First-principles data

According to DFT-LDA, C6H6IP in P21/m has a hole effective mass (harmonic mean over directions) of 3.208 m_e.
At the HLE16 level, cubic perovskite PbHfO3 (remark: doubtful) shows a hole effective mass (harmonic mean over directions) of 2.000 m_e.
At the optPBE-vdW level, InAl2B2Sb4As in Imm2, #44 shows a hole effective mass (harmonic mean over directions) of 0.140 m_e.
According to optB88-vdW, Na3NbSe2Te2 in Fmm2 has a hole effective mass (harmonic mean over directions) of 0.442 m_e.
According to DFT (PBEsol), BaAu2SiSe4 in I222, #23 has a hole effective mass (harmonic mean over directions) of 0.321 m_e, a Voigt–Reuss–Hill shear modulus of 9.65 GPa, a Hill-averaged Young's modulus of 26.39 GPa, an isotropic Poisson ratio (VRH) of 0.368 and a vL (polycrystal) of 2.587 km/s.
According to r2SCAN meta-GGA, C18H10Cl2O2S2 in P-1 (+1.5% uniaxial strain along [100], other dimensions held) has a hole effective mass (harmonic mean over directions) of 6.181 m_e.
According to DFT-LDA, PbMg5Se4Te2 in P3m1, #156 has a hole effective mass (harmonic mean over directions) of 0.507 m_e.
At the SOGGA level, ZnSiO3 ilmenite (+1.2% uniaxial strain parallel to [0001]) (remark: doubtful) shows a hole effective mass (harmonic mean over directions) of 2.600 m_e.
At the HISS level, Cd3Be2STe4 in Cm, #8 (under +1.5% shear between [010] and [100]) (remark: doubtful) shows a hole effective mass (harmonic mean over directions) of 0.337 m_e.
At the vdW-DF3-opt1 level, C4H8N2O3 in P21 (at 2 GPa) shows a hole effective mass (harmonic mean over directions) of 2.281 m_e.
According to SG4, Ba2InGaO5 in Cm, #8 ((001) biaxial strain, ε = +0.5%) has a hole effective mass (harmonic mean over directions) of 4.089 m_e, an E_strain of 0.306 meV per atom and a mean in-plane normal stress in the tension-positive convention of 0.752 GPa.
At the rev-vdW-DF2 level, epsilon-MoO3 (under +3% shear between [100] and [010]) (remark: doubtful) shows a hole effective mass (harmonic mean over directions) of 1.740 m_e.
At the SG4 level, C6H6N2O2Te in P-1, #2 shows a hole effective mass (harmonic mean over directions) of 2.310 m_e.
According to r2SCAN meta-GGA, CaSc2O4 in Pnma, #62 (+4.5% uniaxial strain parallel to [010]) has a hole effective mass (harmonic mean over directions) of 1.767 m_e, an E_strain of 20.59 meV per atom and a uniaxial stress σ (positive in tension) of 12.27 GPa.
According to r2SCAN meta-GGA, MgB4 in Pnma, #62 ((100) biaxial strain, ε = +2.4%) has a hole effective mass (harmonic mean over directions) of 0.328 m_e, an E_strain of 11.14 meV per atom and a mean in-plane normal stress in the tension-positive convention of 8.239 GPa.
According to LMBJ, PbGe2Cl6 in C2/m, #12 (-1% uniaxial strain parallel to [100]) has a hole effective mass (harmonic mean over directions) of 3.485 m_e.